formula	space group	theory	ε∞ (scissor-corrected to the HSE06 gap)	static dielectric constant ε0 with a scissor correction to the HSE06 gap
As2Te2S	#166	PBEsol, with the gap widened to HSE06's	27.3	115.4